tetragonal CaAu3Si (I4mm) / GGA-PBEsol / resistivity ρ at 300 K 21 μΩ·cm
rock-salt CaO (Fm-3m), +1.6% (111) biaxial strain, out-of-plane dimension fixed / r²SCAN / strain-induced change in total energy 6.070 meV atom⁻¹ / mean in-plane stress (negative in compression) 4.276 GPa
NbAu4 (C2/m) / GGA-PBEsol / DOS within ~0.4 eV of E_F 0.762 states/eV per atom / shear modulus (VRH average) 31.67 GPa / isotropic Young's modulus in the Voigt–Reuss–Hill (VRH) scheme 90.02 GPa / max. Γ phonon freq. (computed cell) 180.7 1/cm / ν_VRH 0.421 / polycrystalline longitudinal sound velocity 3.671 km/s
TiAuAl (P-62m) / DFT-LDA / DOS within ~0.2 eV of E_F 0.981 states/eV per atom
rhombohedral Ti2N (R-3m), using the Mo2N cell parameters / PET-OMat-S (machine-learned potential) / lowest zone-centre optic mode frequency (negative when imaginary) 224.3 1/cm
tetragonal MnPt8 (I4/mmm), [100], [001] shear strain component = +6.75% / HSE (remark: doubtful) / strain-induced change in total energy 26.69 meV atom⁻¹ / shearing stress 8.291 GPa
monoclinic AgMnO2 (C2/m) / optB86b-vdW+SOC (remark: not the ground state) / DOS within ~0.2 eV of E_F 0.112 states/eV per atom / max. atomic spin moment m_s 3.601 μ_B / max. abs. orbital moment on a single atom 0.005 μ_B
trigonal BeCd2Se3 (P3m1) / HSE / calculated minimum direct band gap 1.878 eV
orthorhombic W4Si3C (Fmm2) / GGA-PBEsol / polycrystalline longitudinal sound velocity 5.572 km/s / aggregate shear-wave velocity V_S 2.938 km/s / Θ_D (elastic) 409.4 K
orthorhombic CoNiB2 (Amm2) / BEEF-vdW / heat of formation -0.3 eV atom⁻¹
Al5P4As (I-4) / mBJ / hole effective mass m_h* harmonically averaged over directions 0.399 m₀
trigonal Ti2VAlC2 (P3m1) / r²SCAN / mass density 4.546 g/cc / average nearest-neighbor distance 2.191 angstrom / unit cell dimension a 3.022 angstrom / unit-cell parameter c 18.26 angstrom / avg. 1NN shell distance (V site) 2.082 angstrom